Computed values

zircon (O4SiZr), Gd substitutional on Si (Gd_Si)
functional: DFT (r2SCAN)
gadolinium Bader net charge at a total defect charge of +3: 2.10 e
gadolinium Bader net charge at a total defect charge of +2: 2.12 e
gadolinium Bader net charge at a total defect charge of -1: 2.13 e

the product complex of the gas-phase ligand exchange IrCl3 + BH3 → IrHCl2 + BH2Cl, triplet
functional: ωB97X-D3(BJ)
B–Cl separation for the bond created by the reaction: 1.85 Å
Mayer bond order of the B–Cl bond formed in the reaction: 1.03

Si [Fd-3m], cleavage fracture on (110) planes, cut between atomic planes 1.92 Å apart
functional: DFT (r2SCAN)
largest site magnetic moment with the two halves pulled rigidly apart by 1.9 Å: 0.20 μB
largest site magnetic moment with the two halves pulled rigidly apart by 2.6 Å: 0.23 μB
largest site magnetic moment with the two halves pulled rigidly apart by 3.6 Å: 0.24 μB
max. atomic magnetic moment (rigid cleavage, fully separated): 0.24 μB

amorphous indium gallium zinc oxide with an atomic ratio of In:Ga:Zn = 2:1:1, O atom (bonded to 1 In, 1 Ga and 1 Zn; 2.65 Å from the defect) at interstitial H (charge -1; as H on metal; nearest metals Zn at 1.6 Å, Ga at 1.8 Å, In at 3.0 Å, In at 3.2 Å and Zn at 3.3 Å)
functional: DFT (r2SCAN)
remark: such values missed their lab check; a learned potential made the glass; usually not the lowest form at this charge
oxygen-17 quadrupolar coupling C_Q: 5.10 MHz
asymmetry parameter η of the electric field gradient tensor: 0.73

H diffusion into the Si-terminated C54-TiSi2(111) surface, axes a < b < c, the most weakly bound atom of an adsorbed layer of 10.3 H atoms/nm² (7 per cell), with the others left on the surface, from its most stable site on the surface to that up to 2.15 Å deep, no tunneling
functional: rev-vdW-DF2 + harmonic transition-state theory
remark: not checked against measurements; the clean surface is partly reconstructed; the shallow and deep sites lie at nearly one depth; the layer reconstructs the surface, and other reconstructions may be lower
log₁₀ rate constant (s⁻¹) at 200 °C: 1.5
log₁₀ rate constant (s⁻¹) at 300 °C: 3.5
log₁₀ rate constant (s⁻¹) at 400 °C: 5.0

beta-Ga2O3, O vacancy defect (v_O), charge +1, spin 1/2, on the O site with 3 Ga at a mean 1.91 Å, about Cs symmetry, nucleus: O with 3 Ga at 1.84 to 1.96 Å, 3.55 Å from the atom with the most spin, mean of 2 alike
functional: hybrid DFT (HSE06)
remark: this charge is never the stable one
smallest-magnitude principal value of the ¹⁷O hyperfine tensor: -9.35 MHz
principal component of A(¹⁷O) with the second-largest magnitude: -9.44 MHz
¹⁷O HFC principal value Aii (greatest in magnitude): -15.1 MHz
core correction A1c to the ¹⁷O Fermi-contact hyperfine coupling: 1.17 MHz

Ge-Ge bond cleavage by HF in the germanium cluster model GeH(GeH3)2-GeH3 in water, 3 further explicit waters, etchant at 1 mol/L, direct path with no adduct
functional: B3LYP-D4/C-PCM
remark: this method missed its lab check; ωB97M-V's barriers for Ge and SiGe are far above those from measured etch rates
Gibbs free energy increase at 25 °C between the two points that define the ωB97M-V barrier: 172.0 kJ mol⁻¹

Al3Sc [Pm-3m], Ru substitutional on Al (Ru_Al)
functional: DFT (r2SCAN)
remark: not checked against measurements
Ru impurity formation energy, referenced to bulk Ru and bulk Al: -0.56 eV

NW2 [I41/amd], Cl randomly substituted for N, 3.1 per 100 lattice sites, or 9% of the N sites
functional: DFT-PBEsol
remark: a cell changed shape, which a film might not allow
volumetric mass density: 17.3 g/cm³
volume change relative to the perfect crystal with the same number of lattice sites (uncertainty at least 0.5 percentage points): 3.2 %

AuSi3Sr [I4mm], r2SCAN structure
functional: PBEsol + Boltzmann transport with a constant mean free path
remark: the same calculation in r2SCAN missed its lab check; so anisotropic that a polycrystal's value can lie far from the mean
Hall carrier density at 295 K from the absolute value of the average Hall coefficient: 0.921 ×10²² cm⁻³
Hall mobility per nm of mean free path at 295 K: 3.89 cm2/V·s

reaction cyclo[CH2CH2CH2CH2CH]* → cyclo[CH2CH2CH2CHCH]* + H* on Ni/Si-terminated NiSi(010) (axes b < a < c)
functional: RPBE//rev-vdW-DF2
remark: not checked against measurements
reaction energy with each species adsorbed separately: -0.25 eV

gas-phase reaction GeCl4 + HF → GeFCl3 + HCl
functional: transition-state theory on ωB97M(2)//PBE0-D3(BJ)
remark: not checked against measurements; the barrier from the reactants' complex may be much higher
common logarithm of the pseudo-unimolecular rate constant in s⁻¹ at 200 °C with the co-reactant at 100 Pa: -10.0
common logarithm of the pseudo-unimolecular rate constant in s⁻¹ at 300 °C with the co-reactant at 100 Pa: -7.7
common logarithm of the pseudo-unimolecular rate constant in s⁻¹ at 400 °C with the co-reactant at 100 Pa: -6.0

Al(N(CH3)2)3* + NiCl2* → Al(N(CH3)2)3Cl* + NiCl* on the Al/Ni-terminated NiAl(110) surface
functional: optB88-vdW//rev-vdW-DF2
remark: the same calculation in rev-vdW-DF2 missed its lab check; only an estimate, as no saddle converged
Ea relative to separately adsorbed reactants: 0.83 eV

clean α-Al2O3(0001) surface, surface Al atom (bonded to 5 O; 1.5 Å below the adsorbate-free surface's top heavy atom) beside intact adsorbed BCl3, coverage 0.73 per nm²
functional: r2SCAN+rVV10
remark: at best metastable, as a reacted form is lower; a bond of the surface opens
shortest Al-O bond distance: 1.80 Å
largest bond length d(Al–O): 1.90 Å

adsorbate-free monoclinic WO3(001) surface, ordered monolayer of the thiol C11H24OS (R-SH → RS* + H*, R = 11-hydroxyundecyl, H* on a surface anion), 1.84 molecules per nm², 1 per cell
functional: rev-vdW-DF2
remark: this kind of calculation missed its lab check; such changes were mostly too negative; protons moved, so the layer isn't quite the equation's product
coating-induced vacuum level shift without band bending: -1.59 eV

C2* → 2 C* on the Si-terminated NiSi2(111) surface
functional: optB88-vdW//rev-vdW-DF2
remark: the same calculation in rev-vdW-DF2 missed its lab check; the surface itself rearranges; a much lower path may exist
activation energy from the adsorbed reactant: 2.68 eV

TiI4 adsorbed on Al-terminated γ-TiAl(110)
functional: RPBE//rev-vdW-DF2
remark: the same calculation in rev-vdW-DF2 missed its lab check; may include the slab's own magnetism; an adsorbed state has a lower form, perhaps behind a barrier
adsorption energy E_ads (negative = bound): -0.17 eV
formation energy referenced to solid Ti and gas-phase HI and H2: -4.54 eV

metathesis reaction HfF4 + Si2H6 → HfHF3 + SiH3SiH2F in the gas phase
functional: transition-state theory with Eckart tunneling on r2SCAN-D4//ωB97X-D3(BJ)
remark: not checked against measurements
log10 rate constant (cm3 molecule-1 s-1, 100 °C, high-P limit): -26.6
log10 rate constant (cm3 molecule-1 s-1, 200 °C, high-P limit): -24.0
log10 rate constant (cm3 molecule-1 s-1, 300 °C, high-P limit): -22.2
log10 rate constant (cm3 molecule-1 s-1, 400 °C, high-P limit): -21.0

N2OSi2 [Cmc21], N vacancy defect (v_N), net spin 0 μB at charge -1 and 1 μB at charge -2
functional: DFT (r2SCAN)
remark: such energies were too low in their lab check
optical ionization energy (vertical) for electron detrapping from charge -2: 1.21 eV
vertical emission energy for radiative capture of a hole by the defect in charge state -2: 4.42 eV

substrate-free ZrO2 film 8 cation layers thick, cut parallel to the (011) plane of the monoclinic P21/c crystal, with 1 × (O replaced by NH) on each face per 38 Å² cell
functional: r2SCAN+rVV10
remark: not checked against measurements; sensitive to the arrangement of H; the k-mesh can miss a band edge
mean ionization potential (IP) of the top and bottom surfaces: 6.04 eV
mean electron affinity of the two faces: 2.12 eV
theoretical energy band gap (counting any surface states): 3.9 eV

W [Im-3m], in hydrostatic tension
functional: DFT (r2SCAN)
remark: past the first instability in r2SCAN
lowest acoustic tensor eigenvalue ρv² at 12% average linear strain: 33.1 GPa

gaseous InMe(OtBu), name: (tert-butoxo)(methyl)indium
functional: ωB97M-V//ωB97X-D3(BJ)
In 5s character of the added electron's orbital in the geometry-optimised anion: 33 %
In 5p character of the added electron's orbital in the geometry-optimised anion: 26 %
C 2p character of the added electron's orbital in the geometry-optimised anion: 21 %
O 2p character of the added electron's orbital in the geometry-optimised anion: 8 %
excess-electron MO fraction outside the free atoms' occupied AO shells (optimized anion): 6 %
rms radius of the anion orbital holding the extra electron after geometry relaxation: 2.2 Å

S2W, PKA on the S sublattice, 2H polytype, bonded to 3 W, 150-atom cell at 0 K, at r2SCAN+rVV10's lattice, kicked about 3° off the line of one of its bonds, away from that neighbour, 98° from pointing at a bonded neighbour, 133° from the c axis, on a line that passes 0.3 Å from the S atom 4.8 Å ahead, one trajectory after a recoil of 9.95 eV
functional: r2SCAN molecular dynamics
excess potential energy over the defect-free crystal at t = 442.77 fs: 7.76 eV
excess potential energy over the defect-free crystal at t = 665.71 fs: 7.57 eV

amorphous SiC:H with a hydrogen content of 42 at.% (simulation cell Si40C44H60), reaction Si-H + HF → Si-F + H2 of one molecule with one Si-H bond, at one 1.49 Å bond picked for a low transition state, with the attacked Si bonded to H at 1.49, C at 1.86, C at 1.90 and C at 1.92 Å, and the leaving H to 1 Si
functional: r2SCAN+rVV10
remark: this method missed its lab check on reaction energies; the glass is a bond-switching model
reaction free energy ΔG (T = 25 °C, p = 1 bar for each gas, byproduct desorbed into the gas): -1.49 eV
reaction free energy ΔG (T = 400 °C, p = 1 bar for each gas, byproduct desorbed into the gas): -1.42 eV
reaction free energy ΔG (T = 900 °C, p = 1 bar for each gas, byproduct desorbed into the gas): -1.35 eV